Relaxed structures from a DFT study of a Ga vacancy near the interface of SiO2 on GaN(1-100)

They can include metastable forms and reference structures, such as a clean host or a free molecule. Learned potentials proposed many of the starting structures, and made any amorphous part.

A periodic cell (Ga79H4N80O70Si35, net moment 1 μB), relaxed in r2SCAN:
268
Lattice="12.7344 0 0 0 10.3688 0 -0.7418 0.9081 25.2844" pbc="T T T"
N 10.896 4.706 0.385
Ga 10.908 2.734 0.583
N 1.418 4.754 0.621
N 4.582 4.846 0.626
Ga 10.93 7.944 0.635
Ga 1.406 8.048 0.593
N 10.858 9.895 0.636
N 1.475 10.036 0.591
Ga 1.411 2.8 0.675
N 7.713 4.617 0.67
Ga 7.74 8.02 0.68
Ga 4.606 2.89 0.803
Ga 4.559 8.063 0.803
N 4.63 10.019 0.825
Ga 7.749 2.713 0.948
N 7.705 9.989 0.898
Ga 12.484 5.437 1.392
Ga 12.527 0.239 1.477
N 12.518 2.183 1.559
Ga 9.35 5.365 1.554
Ga 2.973 5.482 1.585
N 9.344 7.318 1.604
N 12.554 7.38 1.564
Ga 9.354 0.216 1.719
Ga 2.993 0.288 1.687
N 2.988 2.24 1.681
N 9.422 2.154 1.725
Ga 6.187 5.424 1.652
N 2.925 7.425 1.671
N 6.167 7.372 1.682
Ga 6.158 0.274 1.835
N 6.124 2.212 1.834
N -0.042 4.723 3.206
Ga 12.502 2.808 3.407
N 2.972 4.815 3.432
N 9.268 4.754 3.351
Ga 9.329 7.944 3.44
Ga 12.563 7.998 3.393
N 12.539 9.975 3.363
Ga 2.97 2.859 3.5
Ga 9.391 2.871 3.516
N 6.15 4.808 3.498
Ga 2.952 8.029 3.497
Ga 6.162 8 3.519
N 9.351 9.924 3.52
N 2.972 9.985 3.497
Ga 6.164 2.862 3.608
N 6.154 9.951 3.609
Ga 1.352 5.446 4.35
Ga 7.776 0.233 4.45
Ga 10.965 0.207 4.374
Ga 1.359 0.25 4.367
N 1.359 2.204 4.38
N 7.788 2.187 4.449
N 10.968 2.178 4.412
Ga 4.554 5.447 4.398
Ga 7.811 5.421 4.378
N 1.363 7.386 4.414
N 4.543 7.392 4.426
N 7.76 7.368 4.423
N 10.964 7.587 4.391
Ga 4.547 0.253 4.454
N 4.542 2.207 4.456
Ga 1.363 2.832 6.215
Ga 10.941 2.782 6.235
N 1.367 4.793 6.193
N 4.556 4.797 6.239
N 7.755 4.785 6.234
Ga 1.377 8.027 6.248
N 1.371 9.976 6.212
N 10.952 9.965 6.234
Ga 4.554 2.843 6.27
Ga 7.769 2.83 6.266
Ga 4.548 8.022 6.266
Ga 7.754 8.014 6.251
Ga 10.956 8.004 6.274
N 4.546 9.971 6.274
N 7.757 9.961 6.277
N 10.934 4.699 6.489
N 2.95 2.198 7.147
Ga 2.958 5.435 7.14
Ga 6.16 5.428 7.149
N -0.206 2.179 7.163
N 6.162 2.197 7.166
N 9.35 2.178 7.191
Ga -0.169 5.448 7.174
Ga 9.302 5.438 7.183
N -0.188 7.385 7.216
N 2.953 7.386 7.204
N 6.148 7.378 7.17
N 9.357 7.376 7.169
Ga -0.198 10.598 7.165
Ga 2.951 10.613 7.163
Ga 6.151 10.61 7.163
Ga 9.355 10.596 7.165
Ga -0.224 2.831 8.986
Ga 2.958 2.836 8.969
Ga 6.164 2.84 8.993
Ga 9.339 2.83 9.026
N -0.214 4.79 9.012
N 2.952 4.795 8.974
N 6.165 4.793 8.994
N 9.34 4.782 9.023
Ga 6.14 8.017 9.008
Ga 9.365 8.016 9.003
N -0.205 9.962 9
N 2.954 9.97 8.993
N 6.143 9.966 8.987
N 9.351 9.968 9
Ga -0.177 8.018 9.075
Ga 2.956 8.026 9.061
N 1.369 2.175 9.866
N 4.563 2.184 9.867
N 10.932 2.199 9.945
Ga 4.556 5.44 9.88
Ga 1.379 5.455 9.925
N 7.759 7.357 9.869
Ga 1.38 10.58 9.944
Ga 4.549 10.593 9.912
Ga 7.734 10.623 9.882
Ga 10.944 10.608 9.917
N 7.737 2.209 9.957
Ga 7.753 5.405 9.953
Ga 10.927 5.41 9.96
N 4.548 7.39 9.985
N 10.952 7.364 9.957
N 1.404 7.398 10.09
Ga 1.375 2.866 11.643
Ga 4.548 2.844 11.666
N 1.359 4.829 11.73
N 4.557 4.802 11.684
Ga 7.769 8.034 11.654
N 4.528 9.957 11.732
N 7.719 9.978 11.681
N 10.945 9.951 11.732
Ga 7.709 2.831 11.819
Ga 10.938 2.846 11.784
N 7.779 4.773 11.808
N 10.904 4.793 11.81
Ga 10.955 8.002 11.781
N 1.383 9.931 11.767
Ga 4.571 8.023 11.852
Ga 1.411 8.011 12.027
N 2.948 2.224 12.525
N -0.166 2.144 12.616
N 9.334 2.146 12.649
N 6.246 7.332 12.618
Ga 9.322 10.582 12.602
N 6.084 2.138 12.722
Ga 2.982 5.41 12.665
Ga 6.14 5.377 12.664
N 9.318 7.419 12.657
Ga -0.205 10.544 12.701
Ga 6.13 10.545 12.672
Ga 2.958 10.613 12.727
Ga -0.218 5.366 12.761
Ga 9.338 5.437 12.815
N -0.245 7.319 12.914
N 3.098 7.365 13.118
H 9.362 2.422 13.633
Si 2.89 2.858 14.17
O 2.881 4.445 14.166
O 5.981 4.406 14.192
O 6.091 9.537 14.197
O 9.162 9.773 14.199
H 2.883 10.278 14.203
Si 0.031 2.755 14.25
Si 5.752 2.832 14.33
O -0.195 4.337 14.264
Si 6.37 7.964 14.266
Si 9.217 8.177 14.266
O -0.227 9.612 14.278
Si 12.15 8.071 14.522
O 9.459 5.024 14.588
O 1.503 2.293 14.787
O 4.269 2.347 14.827
Si 3.63 7.476 14.9
O 7.828 7.596 14.9
O 5.209 7.074 14.957
O 10.605 7.748 14.95
O 11.64 1.916 15.052
O 6.678 2.139 15.42
O 3.681 8.915 15.689
O 0.169 7.373 15.759
O 2.851 6.441 15.861
Si 9.354 4.706 16.162
O 7.895 4.127 16.514
Si 11.363 2.288 16.598
O 10.379 3.537 16.604
Si 7.268 2.688 16.817
O 8.247 1.466 17.134
O 9.608 5.881 17.239
O 0.035 2.715 17.255
Si 3.897 9.17 17.294
O 10.777 1.028 17.417
Si 0.099 7.59 17.379
Si 2.787 6.417 17.495
O 0.404 9.171 17.563
O 2.799 10.304 17.663
O 1.243 6.591 17.948
O 3.63 7.716 17.977
O 5.293 9.633 17.999
O 6.282 2.933 18.054
Si 9.357 1.073 18.198
O 3.423 5.1 18.177
O 11.477 7.3 18.185
Si 1.435 9.994 18.483
Si 10.116 6.542 18.618
Si 0.425 2.508 18.809
O 9.029 10.021 18.809
O 0.805 0.969 19.072
O 1.634 3.474 19.12
O 8.935 7.509 19.14
O 9.395 2.24 19.322
Si 3.102 4.016 19.35
O 4.139 2.789 19.372
Si 5.727 2.552 19.513
Si 5.63 9.844 19.601
O 11.932 2.941 19.745
O 1.82 9.002 19.674
Si 8.552 8.896 19.847
O 6.044 1.015 19.85
O 10.436 5.595 19.917
O 6.937 8.975 20.051
Si 10.582 2.393 20.419
O 4.306 9.547 20.51
O 6.374 3.43 20.717
O 3.14 4.649 20.826
Si 2.908 8.762 20.823
O 10.885 0.906 20.943
O 3.286 7.213 20.88
O 8.159 5.333 21.136
O 5.474 5.839 21.21
O 9.421 9.09 21.219
Si 9.76 5.081 21.309
O 10.079 3.497 21.479
Si 6.683 4.797 21.523
Si 3.875 5.885 21.522
O 12.062 8.986 21.766
Si 10.714 9.908 21.788
O 2.068 9.139 22.142
O 10.35 5.773 22.684
Si 0.587 9.289 22.782
O 6.689 4.675 23.145
O 3.473 5.81 23.101
O 0.326 10.877 23.103
O 10.538 10.428 23.302
O 2.643 0.894 23.837
O 8.219 11.053 23.817
O 8.264 6.606 23.909
O 5.439 11.088 23.883
Si 9.868 6.471 24.078
O 5.629 6.827 24.104
O 0.549 8.428 24.146
Si 6.895 5.853 24.23
Si 9.754 1.043 24.276
Si 1.108 1.292 24.25
O 10.105 2.606 24.35
O 0.799 2.855 24.357
Si 4.042 6.633 24.361
O 10.434 7.931 24.352
Si 6.871 1.184 24.543
Si 4.04 1.311 24.499
O 4.08 2.907 24.544
O 3.478 8.114 24.518
H 7.036 8.735 24.456
O 6.968 2.756 24.666
H 0.735 5.987 24.935

A periodic cell (Ga79H4N80O70Si35, charge +3, net moment 2 μB), relaxed in r2SCAN:
268
Lattice="12.7344 0 0 0 10.3688 0 -0.7418 0.9081 25.2844" pbc="T T T"
N 10.914 4.668 0.119
Ga 10.926 2.72 0.464
N 1.405 4.76 0.65
N 4.58 4.87 0.645
Ga 10.947 7.98 0.57
Ga 1.426 8.076 0.562
Ga 7.735 8.054 0.645
N 10.865 9.91 0.615
N 1.482 10.057 0.586
Ga 1.425 2.8 0.672
N 7.752 4.636 0.661
Ga 4.608 2.914 0.791
Ga 4.563 8.095 0.775
N 4.638 10.044 0.811
Ga 7.752 2.724 0.919
N 7.714 10.014 0.877
Ga 12.407 5.484 1.117
Ga 9.437 5.414 1.236
Ga 12.536 0.24 1.452
N 12.509 2.208 1.544
N 12.553 7.369 1.537
Ga 2.971 5.526 1.573
Ga 6.207 5.472 1.599
N 9.362 7.308 1.575
Ga 9.365 0.218 1.683
Ga 3.003 0.308 1.669
N 9.444 2.182 1.688
N 2.997 2.261 1.682
N 6.179 7.407 1.671
N 2.929 7.457 1.672
Ga 6.165 0.299 1.809
N 6.138 2.241 1.821
N 11.588 4.526 2.845
N 10.343 4.517 2.889
N 12.557 9.969 3.349
Ga 12.463 2.692 3.417
N 2.968 4.827 3.43
Ga 9.345 7.955 3.408
Ga 12.573 7.995 3.364
Ga 9.469 2.707 3.522
Ga 2.979 2.855 3.497
N 6.185 4.82 3.47
Ga 2.977 8.085 3.48
Ga 6.155 8.059 3.49
N 9.358 9.924 3.496
N 2.984 10.026 3.496
Ga 6.175 2.857 3.596
N 6.168 9.995 3.598
Ga 1.366 0.261 4.374
N 7.83 2.247 4.433
N 1.346 2.257 4.371
Ga 4.566 5.471 4.406
N 1.378 7.413 4.419
N 4.558 7.412 4.417
N 7.772 7.398 4.421
N 10.975 7.611 4.393
Ga 10.981 10.503 4.405
Ga 7.793 0.243 4.45
Ga 4.558 0.281 4.468
N 10.986 2.088 4.469
N 4.557 2.239 4.456
Ga 1.664 5.569 4.573
Ga 7.482 5.563 4.61
Ga 1.37 2.823 6.248
N 1.382 4.791 6.242
N 4.572 4.82 6.236
N 1.38 10.004 6.211
Ga 7.785 2.82 6.298
Ga 10.953 2.776 6.281
Ga 4.566 2.855 6.291
N 7.768 4.786 6.274
Ga 4.56 8.046 6.283
Ga 10.969 8.004 6.312
Ga 1.379 8.068 6.298
Ga 7.776 8.059 6.305
N 4.558 9.989 6.271
N 7.77 9.993 6.269
N 10.963 9.951 6.255
N 10.946 4.709 6.464
N -0.192 2.185 7.182
N 2.964 2.212 7.15
N 6.174 2.212 7.166
N 9.359 2.186 7.206
Ga 6.14 5.449 7.235
Ga 9.34 5.45 7.23
Ga -0.181 5.457 7.215
Ga 2.999 5.455 7.221
N -0.175 7.39 7.227
N 2.966 7.4 7.204
N 6.162 7.392 7.171
N 9.365 7.382 7.179
Ga -0.19 10.603 7.2
Ga 2.967 10.625 7.19
Ga 6.155 10.623 7.189
Ga 9.369 10.603 7.199
Ga -0.216 2.83 9.027
Ga 2.967 2.832 9.003
Ga 6.172 2.835 9.028
N -0.208 4.789 9.025
N 2.966 4.792 9.003
N 6.169 4.791 9.022
N 9.348 4.783 9.037
Ga 6.148 8.028 9.047
Ga 9.376 8.021 9.044
N -0.196 9.965 9.013
N 2.962 9.977 9.001
N 6.152 9.973 8.992
N 9.358 9.97 9.01
Ga 9.347 2.83 9.067
Ga -0.167 8.023 9.117
Ga 2.965 8.037 9.099
N 1.379 2.175 9.881
N 4.57 2.183 9.878
Ga 4.563 5.445 9.935
N 7.765 7.359 9.879
Ga 4.557 10.594 9.943
Ga 7.742 10.624 9.914
N 7.744 2.208 9.97
N 10.939 2.198 9.96
Ga 7.762 5.41 9.99
Ga 10.936 5.411 9.998
Ga 1.384 5.461 9.961
N 4.557 7.392 9.995
N 10.96 7.363 9.97
Ga 1.389 10.581 9.977
Ga 10.951 10.608 9.951
N 1.414 7.401 10.099
Ga 4.551 2.838 11.697
Ga 1.378 2.861 11.676
N 1.362 4.822 11.745
N 4.559 4.795 11.712
Ga 7.773 8.031 11.685
N 10.95 9.947 11.748
N 4.535 9.951 11.747
N 7.725 9.974 11.697
Ga 10.942 2.842 11.82
N 7.777 4.767 11.815
N 10.911 4.788 11.823
Ga 10.962 7.999 11.814
N 1.389 9.927 11.786
Ga 7.71 2.826 11.854
Ga 4.575 8.02 11.892
Ga 1.423 8.011 12.074
N 2.951 2.214 12.542
N -0.163 2.14 12.632
N 6.25 7.325 12.632
Ga 9.328 10.577 12.636
N 6.085 2.131 12.731
N 9.336 2.14 12.666
Ga 2.984 5.407 12.701
Ga 6.146 5.373 12.7
N 9.322 7.409 12.667
Ga -0.203 10.544 12.729
Ga 6.137 10.54 12.703
Ga -0.213 5.364 12.791
Ga 9.337 5.43 12.828
Ga 2.966 10.61 12.751
N -0.237 7.315 12.923
N 3.098 7.359 13.133
H 9.364 2.425 13.649
Si 2.888 2.845 14.199
O 2.869 4.432 14.186
O 5.982 4.393 14.21
O 6.092 9.524 14.212
O 9.165 9.756 14.219
H 2.901 10.249 14.224
Si 0.029 2.749 14.277
O -0.187 4.333 14.279
Si 6.373 7.953 14.291
Si 9.221 8.162 14.289
O -0.224 9.605 14.289
Si 5.755 2.819 14.351
Si 12.159 8.064 14.542
O 9.42 4.934 14.562
O 1.5 2.27 14.799
O 4.271 2.333 14.84
Si 3.631 7.464 14.938
O 7.832 7.574 14.909
O 5.208 7.056 14.963
O 10.614 7.721 14.95
O 11.621 1.921 15.058
O 6.691 2.106 15.412
O 3.685 8.908 15.707
O 0.193 7.367 15.762
O 2.855 6.425 15.888
Si 9.322 4.674 16.149
O 7.878 4.087 16.543
Si 11.35 2.29 16.612
O 10.37 3.543 16.628
Si 7.259 2.64 16.827
O 8.234 1.413 17.132
O 9.563 5.926 17.133
O 0.026 2.716 17.258
Si 3.891 9.165 17.319
O 10.775 1.021 17.421
Si 0.098 7.586 17.384
Si 2.777 6.408 17.526
O 0.397 9.166 17.57
O 2.793 10.301 17.679
O 6.251 2.867 18.049
O 1.232 6.586 17.968
O 3.617 7.713 18.001
O 5.29 9.623 18.018
O 11.451 7.297 18.146
Si 9.351 1.039 18.192
O 3.413 5.096 18.216
Si 10.082 6.535 18.527
Si 1.422 9.998 18.488
Si 0.404 2.508 18.815
O 9.056 9.985 18.815
O 0.794 0.972 19.079
O 1.593 3.492 19.149
O 8.916 7.476 19.123
O 9.364 2.203 19.322
O 4.093 2.743 19.353
Si 3.077 3.988 19.359
Si 5.68 2.512 19.505
Si 5.626 9.817 19.619
O 1.796 9.016 19.695
O 11.902 2.92 19.75
O 10.382 5.504 19.765
Si 8.549 8.863 19.834
O 6.009 0.991 19.899
O 6.942 8.96 20.064
Si 10.549 2.379 20.41
O 4.313 9.479 20.535
O 6.304 3.43 20.703
Si 2.892 8.741 20.82
O 3.152 4.588 20.857
O 3.193 7.172 20.895
O 10.85 0.91 20.992
O 8.107 5.337 21.066
Si 9.707 5.065 21.164
O 5.441 5.869 21.229
O 9.426 9.039 21.216
O 10.027 3.501 21.453
Si 6.64 4.801 21.468
Si 3.837 5.863 21.513
O 12.071 8.973 21.753
Si 10.709 9.874 21.761
O 2.081 9.14 22.164
O 10.315 5.864 22.484
Si 0.59 9.282 22.761
O 6.692 4.691 23.114
O 3.464 5.795 23.117
O 0.314 10.869 23.113
O 10.538 10.343 23.311
O 2.644 0.929 23.83
O 8.225 11.048 23.794
Si 9.863 6.503 23.879
O 8.245 6.669 23.876
O 5.446 11.112 23.873
O 0.534 8.421 24.144
Si 9.769 1.016 24.218
Si 1.105 1.31 24.221
Si 6.891 5.871 24.17
O 5.62 6.841 24.156
O 10.151 2.57 24.28
Si 4.023 6.642 24.346
O 10.457 7.915 24.327
O 0.787 2.872 24.357
H 7.055 8.749 24.429
Si 6.884 1.206 24.504
Si 4.047 1.341 24.471
O 4.108 2.935 24.542
O 3.456 8.119 24.523
O 7.017 2.776 24.643
H 0.768 5.964 24.954

A periodic cell (Ga79H4N80O70Si35, charge +1, net moment 2 μB), relaxed in r2SCAN:
268
Lattice="12.7344 0 0 0 10.3688 0 -0.7418 0.9081 25.2844" pbc="T T T"
N 10.902 4.706 0.377
Ga 10.915 2.73 0.572
N 1.426 4.754 0.61
N 4.584 4.848 0.622
Ga 10.942 7.955 0.621
Ga 1.416 8.054 0.582
N 10.86 9.9 0.631
N 1.477 10.038 0.587
Ga 1.419 2.799 0.662
N 7.712 4.617 0.671
Ga 7.735 8.029 0.671
Ga 4.603 2.891 0.794
Ga 4.558 8.069 0.795
N 4.631 10.022 0.819
Ga 7.74 2.707 0.935
N 7.705 9.993 0.891
Ga 12.499 5.451 1.355
Ga 12.533 0.24 1.466
Ga 9.347 5.39 1.459
N 12.521 2.187 1.554
Ga 6.177 5.434 1.639
Ga 2.978 5.487 1.577
N 9.353 7.321 1.604
N 12.556 7.386 1.562
Ga 9.355 0.214 1.703
Ga 2.995 0.29 1.682
N 2.988 2.241 1.676
N 9.419 2.158 1.715
N 2.927 7.428 1.67
N 6.17 7.377 1.679
Ga 6.156 0.275 1.828
N 6.123 2.214 1.829
N -0.014 4.719 3.185
N 9.156 4.71 3.29
Ga 12.518 2.789 3.401
N 2.976 4.815 3.424
Ga 9.318 7.972 3.432
Ga 12.578 8.015 3.386
N 12.541 9.986 3.36
Ga 9.384 2.793 3.519
Ga 2.973 2.857 3.496
N 6.153 4.807 3.488
Ga 2.956 8.034 3.495
Ga 6.155 8.01 3.515
N 9.352 9.94 3.515
N 2.974 9.989 3.493
Ga 6.154 2.855 3.604
N 6.153 9.956 3.604
Ga 10.971 0.209 4.379
Ga 1.367 0.252 4.372
N 1.363 2.207 4.379
N 10.972 2.195 4.412
Ga 7.742 5.449 4.42
Ga 1.375 5.455 4.36
Ga 4.548 5.452 4.404
N 1.363 7.391 4.413
N 4.545 7.394 4.425
N 7.763 7.378 4.423
N 10.964 7.623 4.392
Ga 7.768 0.23 4.456
Ga 4.545 0.255 4.457
N 4.542 2.21 4.456
N 7.782 2.19 4.45
Ga 1.366 2.836 6.221
N 1.367 4.797 6.19
N 4.558 4.8 6.236
N 7.755 4.79 6.238
N 1.372 9.98 6.211
N 10.953 9.977 6.232
Ga 4.553 2.845 6.276
Ga 7.766 2.831 6.278
Ga 10.942 2.788 6.252
Ga 1.379 8.032 6.255
Ga 4.548 8.026 6.271
Ga 7.753 8.024 6.267
Ga 10.958 8.019 6.295
N 4.547 9.974 6.272
N 7.757 9.968 6.277
N 10.932 4.711 6.474
N 2.95 2.201 7.147
Ga 2.96 5.438 7.149
N -0.205 2.184 7.163
N 6.162 2.201 7.166
N 9.35 2.185 7.19
Ga 6.152 5.433 7.166
Ga 9.305 5.446 7.199
Ga -0.169 5.453 7.179
N -0.187 7.39 7.215
N 2.954 7.389 7.202
N 6.149 7.382 7.171
N 9.357 7.383 7.17
Ga -0.193 10.602 7.174
Ga 2.952 10.616 7.171
Ga 6.147 10.613 7.172
Ga 9.353 10.602 7.175
Ga -0.223 2.832 8.995
Ga 2.959 2.837 8.977
Ga 6.163 2.84 9.003
Ga 9.339 2.831 9.037
N -0.217 4.791 9.008
N 2.952 4.796 8.973
N 6.165 4.794 8.997
N 9.34 4.783 9.024
Ga 6.139 8.019 9.019
Ga 9.365 8.02 9.016
N -0.205 9.965 9
N 2.954 9.972 8.994
N 6.143 9.968 8.988
N 9.351 9.971 8.999
Ga -0.175 8.021 9.086
Ga 2.956 8.028 9.068
N 1.369 2.176 9.866
N 4.562 2.185 9.868
N 10.932 2.2 9.946
Ga 4.554 5.441 9.89
Ga 1.379 5.458 9.93
N 7.759 7.358 9.871
Ga 4.548 10.593 9.92
Ga 7.733 10.624 9.89
Ga 10.945 10.609 9.925
N 7.737 2.21 9.959
Ga 7.752 5.407 9.963
Ga 10.927 5.412 9.97
N 4.548 7.39 9.986
N 10.952 7.366 9.959
Ga 1.38 10.581 9.952
N 1.403 7.4 10.089
Ga 4.547 2.843 11.673
Ga 1.374 2.865 11.65
N 1.357 4.827 11.729
N 4.556 4.801 11.687
Ga 7.768 8.033 11.662
N 4.527 9.956 11.735
N 7.719 9.977 11.684
N 10.945 9.951 11.734
Ga 7.708 2.83 11.829
Ga 10.938 2.846 11.793
N 7.778 4.772 11.81
N 10.904 4.793 11.811
Ga 10.955 8.002 11.79
N 1.382 9.93 11.77
Ga 4.57 8.022 11.861
Ga 1.412 8.012 12.04
N 2.947 2.221 12.527
N -0.168 2.144 12.618
N 6.245 7.33 12.62
Ga 9.322 10.581 12.61
N 6.083 2.136 12.723
N 9.333 2.145 12.652
Ga 2.981 5.41 12.671
Ga 6.139 5.376 12.671
N 9.318 7.417 12.659
Ga -0.206 10.545 12.708
Ga 6.13 10.543 12.68
Ga 2.958 10.612 12.734
Ga -0.218 5.366 12.767
Ga 9.337 5.436 12.822
N -0.245 7.319 12.916
N 3.095 7.364 13.118
H 9.363 2.422 13.636
Si 2.889 2.855 14.175
O 2.877 4.443 14.167
O 5.982 4.402 14.195
O 6.09 9.533 14.2
O 9.16 9.769 14.203
H 2.884 10.27 14.207
Si 0.029 2.755 14.256
Si 5.752 2.828 14.334
O -0.193 4.337 14.265
Si 6.368 7.961 14.271
Si 9.215 8.173 14.272
O -0.23 9.611 14.28
Si 12.149 8.07 14.528
O 9.462 5.009 14.586
O 1.501 2.288 14.787
O 4.269 2.344 14.828
Si 3.628 7.475 14.908
O 7.826 7.589 14.9
O 5.206 7.069 14.955
O 10.604 7.742 14.951
O 11.635 1.919 15.054
O 6.68 2.128 15.418
O 3.682 8.915 15.692
O 0.171 7.374 15.763
O 2.848 6.44 15.865
Si 9.354 4.698 16.163
O 7.898 4.113 16.512
Si 11.366 2.288 16.603
O 10.387 3.541 16.617
Si 7.272 2.674 16.815
O 8.252 1.451 17.127
O 9.598 5.886 17.228
O 0.043 2.71 17.254
Si 3.895 9.169 17.299
O 10.783 1.026 17.422
Si 0.097 7.591 17.383
Si 2.783 6.416 17.5
O 0.398 9.172 17.568
O 2.796 10.303 17.667
O 1.24 6.592 17.954
O 3.627 7.715 17.981
O 5.292 9.633 18.004
O 6.288 2.916 18.054
Si 9.358 1.061 18.194
O 3.419 5.099 18.18
O 11.471 7.299 18.183
Si 1.431 9.996 18.485
Si 10.111 6.538 18.609
Si 0.424 2.508 18.81
O 9.037 10.007 18.807
O 0.806 0.971 19.08
O 1.625 3.479 19.136
O 8.932 7.497 19.148
O 9.386 2.224 19.325
Si 3.1 4.008 19.346
O 4.133 2.777 19.356
Si 5.72 2.542 19.508
Si 5.629 9.838 19.605
O 11.923 2.938 19.738
O 1.813 9.005 19.679
Si 8.55 8.889 19.846
O 6.037 1.01 19.864
O 10.433 5.579 19.902
O 6.938 8.973 20.055
Si 10.578 2.385 20.413
O 4.308 9.531 20.518
O 6.359 3.434 20.712
O 3.161 4.63 20.829
Si 2.905 8.755 20.819
O 3.267 7.2 20.877
O 10.889 0.904 20.952
O 8.157 5.332 21.137
O 5.477 5.854 21.216
O 9.42 9.084 21.221
Si 9.757 5.069 21.289
O 10.073 3.488 21.477
Si 6.677 4.798 21.51
Si 3.875 5.88 21.513
O 12.06 8.975 21.768
Si 10.714 9.9 21.781
O 2.072 9.129 22.147
O 10.349 5.77 22.669
Si 0.588 9.278 22.774
O 6.688 4.679 23.14
O 3.48 5.806 23.099
O 0.325 10.866 23.104
O 10.541 10.414 23.304
O 2.644 0.896 23.832
O 8.222 11.051 23.811
O 8.269 6.61 23.928
O 5.44 11.085 23.879
Si 9.878 6.472 24.052
O 5.633 6.836 24.119
O 0.546 8.419 24.146
Si 1.108 1.29 24.238
Si 6.893 5.855 24.216
Si 9.758 1.041 24.261
O 10.107 2.606 24.346
O 0.795 2.853 24.349
Si 4.04 6.636 24.351
O 10.447 7.924 24.353
Si 6.873 1.185 24.529
Si 4.042 1.313 24.488
O 4.09 2.908 24.539
O 3.475 8.115 24.517
H 7.06 8.73 24.452
O 6.976 2.757 24.655
H 0.748 5.987 24.924
